Calculated properties

| formula | measured | theory | formation energy [eV/atom] |
|---|---|---|---|
| orthorhombic lead(II) oxide | formation enthalpy -52.07 kcal/mol (yellow, orthorhombic, 298 K) | HSEsol | -1.06 |